When Ce2U3O10 (P-1) is calculated with r2SCAN+U, the size of the spin moment per cerium atom with spin-orbit interaction included is 0.54 μB and the total spin magnetic moment with spin-orbit coupling is 5.64 μB per formula unit.